Computed values

[PBE] In2AlP3 (P3m1): lattice constant a = 4.100 Å, unit cell dimension c = 10.06 Å, ρ = 3.966 g/cm3, average nearest-neighbor distance ⟨d_NN⟩ = 2.472 Å, shortest In–neighbor distance in the first coordination shell = 2.539 Å, largest In–ligand distance in the first coordination shell = 2.583 Å
[r2SCAN] Na9Ga4 (Cmcm): lattice constant a = 5.340 Å, length of lattice vector b = 9.252 Å, unit cell dimension c = 27.21 Å, ρ = 2.401 g/cm3, average nearest-neighbor distance ⟨d_NN⟩ = 2.891 Å, shortest Ga–neighbor distance in the first coordination shell = 2.390 Å
[PBEsol] GeTi3O8 (No. 149), [0001] axis strained uniaxially by -4.5%: lattice constant a = 5.889 Å, unit cell dimension c = 18.20 Å, ρ = 2.092 g/cm3, average nearest-neighbor distance ⟨d_NN⟩ = 1.766 Å, shortest Ge–neighbor distance in the first coordination shell = 1.727 Å, largest Ge–ligand distance in the first coordination shell = 1.741 Å
[PBE] CoBC (P-6m2), at 1.5 GPa: lattice constant a = 2.733 Å, unit cell dimension c = 3.568 Å, ρ = 5.883 g/cm3, average nearest-neighbor distance ⟨d_NN⟩ = 1.846 Å, shortest Co–neighbor distance in the first coordination shell = 2.382 Å, largest Co–ligand distance in the first coordination shell = 2.382 Å